First-principles data

homogeneous gas-phase silylation step WCl5 + SiH4 → W(SiH3)Cl4 + HCl by ωB97X-D3(BJ) → entropy change from separated reactants to the transition state on the doublet potential energy surface at 298 K and 1 bar -141.4 J/(mol K), zero-point energy of the doublet transition state relative to the separated reactants -0.2 kJ mol⁻¹
gas-phase reaction between MoOCl4 and CH3OH yielding the addition product Mo(CH3O)(OH)Cl4 by ωB97X-D3(BJ) (ωB97X-V for some structures) → ΔS‡ (298 K, 1 bar, singlet path, vs. separated reactants) -168.2 J/(mol K), ZPVE term in the enthalpy barrier for the singlet channel with respect to infinitely separated reactants -4.9 kJ mol⁻¹